DFT-LDA run on Cu8Al (I4/mmm, No. 139), (110) facet, 10.8 Å film (remark: doubtful) finished: density of states within about 0.2 eV of the Fermi level = 0.390 states/eV per atom
MACE-MPA-0 (machine-learned potential) run on Mg2NiCu (Fm-3m, No. 225) finished: volume = 15.0 Å³ per atom
PBEsol+DMFT run on Nb2CuCS2 (P3m1, No. 156) finished: largest lasting moment of a d shell in the paramagnet = 0.050 μB, largest instantaneous moment of a d shell = 1.675 μB
r²SCAN+SOC run on LaScP (I4/mmm, No. 139) (remark: doubtful: it includes the strain energy of another functional's geometry) finished: energy of formation = -1.19 eV per atom
vdW-DF2 run on Pd8Ge (I4/mmm, No. 139) finished: density of states within about 0.4 eV of the Fermi level = 1.069 states/eV per atom
r²SCAN+D3(BJ)-ATM run on KCuS (Pnma), I substituting for S, 1 in 8 finished: net spin moment of the cell = 1 μB, largest spin moment on one atom = 0.086 μB
DFT (PBEsol) run on VWTaC3 (P3m1, No. 156) (remark: without LO-TO splitting) finished: top optical phonon = 686 cm⁻¹
LAK run on Cu2ZnSiSe2Te2 (Fmm2, No. 42) (remark: doubtful: it includes the strain energy of another functional's geometry) finished: energy of formation = -0.35 eV per atom
SCAN run on Pb2SnSeTe2 (P3m1, No. 156) (remark: doubtful) finished: hole mass (harmonic mean over directions) = 0.087 m_e
GAM run on CuGeO3 (copper germanate), neutral Ge vacancy in a sheet, 30-atom cell (remark: not the ground state; doubtful) finished: ionization potential = 6.81 eV
mBEEF run on ordered Ta0.5Nb0.5Mo3 (P4/mmm, No. 123), neutral antisite Nb on the Ta sublattice, 32-atom cell, from the pure elements (remark: doubtful: it includes the strain energy of another functional's geometry) finished: defect formation energy = 0.12 eV
HISS run on ordered Ta0.75Nb0.25Mo (P4/mmm, No. 123) finished: density of states within about 0.4 eV of the Fermi level = 0.653 states/eV per atom